formula	system	functional	remark	¹³⁹La isotropic hyperfine coupling constant [MHz]	¹³⁹La dipolar hyperfine term A<sub>dip</sub> (A∥ = A<sub>iso</sub> + 2A_dip) [MHz]
A-type lanthanum oxide	H<sub>i</sub>-Ge<sub>La</sub> associate, charge +1, spin 1/2, about Cs symmetry, nucleus: La with 7 O at 2.34 to 2.68 Å, 3.46 Å from the atom with the most spin, mean of 2 alike	hybrid DFT (HSE06)	this charge is never the stable one; the isotropic part lacks core polarization	16.7	0.84